First-principles data

With DFT (PBEsol), we obtain for Ce2AsN2 [I4/mmm] (at 2 GPa) an atomic volume of 18.2 A^3/atom.